[r2SCAN+rVV10] hydroxylated monoclinic HfO2 (-111) facet with 2.3 terminal OH and 2.3 μ-OH groups per nm², surface Hf atom (bonded to 6 O, and to N of the adsorbate; 1.5 Å below the adsorbate-free surface's top heavy atom) beside the adsorbed product of the step O-Hf(NEt2)3* + H2O → O-Hf(NEt2)2(OH)* + HNEt2 (earlier: Hf(NEt2)4 binds at O-H and loses NEt2 as HNEt2), coverage 0.76 per nm² (remark: the product may have lower forms): Hf-O bond length (min) = 2.03 Å, largest bond length d(Hf–O) = 2.20 Å, d(Hf–N_ads) = 2.46 Å